First-principles data

Q: What does DFT (r2SCAN) give for strontium lead oxide (Sr4PbO5) in I4/m?
A: The electron effective mass is 0.52 m0.

Task: estimate the DFT (r2SCAN) result for Zn6SiO8 in P-42m.
Answer: electron effective mass 0.30 m0

Q: What does r²SCAN+rVV10 give for lithium barium arsenide (LiBaAs) in P-6m2?
A: The electron effective mass is 0.22 m0.

Q: What does DFT (r2SCAN) give for sodium manganese arsenide (NaMnAs) in P4/nmm?
A: The electron effective mass is 1.36 m0.

Task: estimate the DFT (r2SCAN) result for ruthenium molybdenum selenide (RuMo2Se4) in P-1.
Answer: electron effective mass 0.74 m0

In the lab, TlBr (Pm-3m) shows an electron mass of 0.5 m_e (cubic, polaron).
Q: What does r²SCAN+rVV10 give for CsCl-type TlBr in Pm-3m?
A: The electron effective mass is 0.22 m0.

Q: What does DFT (r2SCAN) give for rutile GeO2?
A: The electron effective mass is 0.27 m0.

In experiments on InTe (tetragonal, I4/mcm), the electron mass is 0.09 m_e.
Task: estimate the DFT (r2SCAN) result for indium telluride (InTe) in R-3m.
Answer: electron effective mass 0.16 m0

Q: What does r²SCAN+rVV10 give for rubidium silver telluride (RbAgTe) in I41md?
A: The electron effective mass is 0.13 m0.

Task: estimate the r²SCAN+rVV10 result for rubidium indium bromide (RbIn4Br5) in P4/mmm.
Answer: electron effective mass 0.31 m0

Q: What does DFT (r2SCAN) give for sodium beryllium phosphide (NaBeP) in P4/nmm?
A: The electron effective mass is 0.47 m0.

Q: What does r²SCAN+rVV10 give for silver magnesium scandium chloride (AgMgScCl6) in P312?
A: The electron effective mass is 7.62 m0.

Q: What does r²SCAN+rVV10 give for alpha-CrO(OH) in R3m?
A: The electron effective mass is 2.33 m0.

Task: estimate the DFT-PBE result for lithium hafnium nitride (LiHf2N3) in Immm.
Answer: electron effective mass 0.35 m0

Q: What does DFT (r2SCAN) give for GeTe3I2 in P-3m1?
A: The electron effective mass is 0.24 m0.

Q: What does DFT (r2SCAN) give for NiCr2Se2S2 in C2/m?
A: The electron effective mass is 1.31 m0.